Simulation summary

Neutral antisite Cu on the Mg sublattice (13-fold site) in CuIrMg4 [P4/mmm, no. 123] (vs. pure elements, 24 atoms/cell) was studied in AM05 (remark: doubtful: it includes the strain energy of another functional's geometry), where its defect formation enthalpy ΔHf equals 0.79 eV.